DFT results

Formula & Symmetry & System & Functional & Remark & Result \\
\hline
intermetallic Ir$_{3}$CuAl$_{4}$ (110) & P4/mmm & 4.2 Å film & DFT (PBEsol) & doubtful & density of states within about 0.2 eV of the Fermi energy 0.543 states/eV per atom \\
CaPtGeSi$_{2}$ (100) & I4mm & 6.4 Å film & r2SCAN meta-GGA & - & electron work function 4.21 eV \\
ordered InSe$_{0.75}$S$_{0.25}$ & Pm & neutral In$_{i}$ defect, 32-atom cell, from the pure elements & rVV10 & doubtful & formation energy E$_{f}$ 1.53 eV \\
ordered Cd$_{0.6}$Zn$_{0.4}$S$_{0.6}$Te$_{0.4}$ (010) & Cm & 4.2 Å film & DFT (PBEsol) & - & surface energy per unit area 0.28 J/m2 \\
intermetallic Pd$_{2}$AuCu$_{2}$ & - & (001)-oriented slab, about 9 Å thick ({110} on the underlying tetragonal axes), with Pt for the outermost Pd & HSE06 hybrid DFT & - & calculated band-gap energy 0.00 eV \\
Ba$_{4}$GeBr$_{4}$ & C2/m & neutral V$_{Ba}$ defect (next to 5 Br and 1 Ge), 27-atom cell, from the pure elements & PET-OMat-S (machine-learned potential) & - & formation energy E$_{f}$ 2.23 eV \\
ordered Sn$_{0.5}$Ge$_{0.4}$Si$_{0.1}$ & Cm & neutral V$_{Sn}$ defect (site 1 of 5), 30-atom cell & HSE06 hybrid DFT & - & density of states within about 0.4 eV of the Fermi energy 0.190 states/eV per atom \\
intermetallic Ti$_{2}$Pt$_{2}$InBi & I-42d & - & r²SCAN+SOC & - & hole effective mass (harmonic mean over directions) 0.715 m_e \\
yttrium germanide Y$_{5}$Ge$_{3}$ & P6$_{3}$/mcm & - & optB88-vdW & - & density of states within about 0.4 eV of the Fermi energy 0.627 states/eV per atom \\
intermetallic PtAgCu$_{5}$Al & R3m & - & DFT (PBEsol) & without LO-TO splitting & maximum zone-center phonon frequency (no LO-TO splitting) 277 cm⁻¹ \\
palladium tantalum telluride PdTa$_{2}$Te$_{6}$ & C2/m & neutral Pd$_{Te}$ defect (site 3 of 3), 27-atom cell & HSE12s & - & density of states within about 0.4 eV of the Fermi energy 0.282 states/eV per atom \\
GaBP$_{2}$ & Cmmm & - & mBJ & - & electron effective mass m* 0.28 m_e \\